DFT results

Formula, Symmetry, System, Theory, Heat of formation [eV atom⁻¹], observed
In2Se3 (indium(III) selenide), "P31m, no. 157", spin-paired calculation, r²SCAN+rVV10, -0.6, In2Se3 (hexagonal): formation enthalpy -343 kJ/mol
Ca2BiBr, I41/amd, -, r²SCAN+rVV10, -1.5, -
Mg2RuCl6, "C2/m, no. 12", -, r²SCAN, -1.6, -
V5O8(PO4)3, "P-4, no. 81", -, HSE06, -2.3, -
Cu3Ge2Nb2O12, "P1, no. 1", -, r²SCAN+U, -1.9, -
Ca2Ir2Sn, C2/c, -, GGA-PBEsol, -0.5, -
Sn(SO4)2, Pa-3, -, HSE06, -1.4, "Sn(SO4)2 (phase not stated): formation enthalpy -393.4 kcal/mol (single crystal, 298 K)"
PtAl3, "Pnma, no. 62", -, r²SCAN, -0.7, -